Simulation summary

Q: What does r2SCAN on HSE06 geometries give for a Cr dopant on a Mg site in magnesium monoxide (Fm-3m) (charge +2, spin 1, about C2h symmetry, nucleus: Mg with 6 O at 2.06 to 2.14 Å, 3.01 Å from the atom with the most spin, mean of 8 alike) (remark: the isotropic part lacks core polarization)?
A: The ²⁵Mg Fermi contact term a_iso is -0.89 MHz and the axial component b of the ²⁵Mg hyperfine tensor (A_∥ = A_iso + 2b) is -0.21 MHz.

Task: estimate the DD-PBE0 on HSE06 geometries result for the complex formed by a C dopant on an Al site and a Mg dopant on an Al site in alpha-aluminum(III) oxide (R-3c) (charge -1, spin 1/2, about C1 symmetry, nucleus: Mg with 6 O at 1.94 to 2.10 Å, part of the defect, 2.96 Å from the atom with the most spin) (remark: the isotropic part lacks core polarization).
Answer: ²⁵Mg Fermi contact term a_iso -0.47 MHz and axial component b of the ²⁵Mg hyperfine tensor (A_∥ = A_iso + 2b) -0.18 MHz